First-principles data

| Crystal | Symmetry | System | Functional | Remark | Result |
|---|---|---|---|---|---|
| molybdenum phosphide | P-6m2 | Mn dissolved, rich limits set by the pure elements or spontaneous vacancies, ignoring other compounds | optB86b-vdW on r2SCAN geometries | not checked against measurements | equilibrium interstitial diffusion activation energy Q in the Mo-rich limit, measured from its lowest-energy site 4.07 eV; equilibrium interstitial diffusion activation energy Q in the P-rich limit, measured from its lowest-energy site 5.45 eV |
| TaN | P-62m | dissolved Ti, rich limits set by the pure elements or spontaneous vacancies, ignoring other compounds | optB86b-vdW on r2SCAN geometries | not checked against measurements; may not be converged with the cell's size; this route is in doubt | equilibrium interstitial diffusion activation energy Q in the Ta-rich limit, measured from its lowest-energy site 10.44 eV; equilibrium interstitial diffusion activation energy Q in the N-rich limit, measured from its lowest-energy site 13.12 eV |